Calculated properties

- LiH$_{3}$O$_{2}$ (C2/m), $\mathrm{V_{H}}^{×}$ defect (site 1 of 2), 48-atom cell: r2SCAN+D4 total magnetization of the cell 1 μB, highest spin moment of any atom 0.319 μB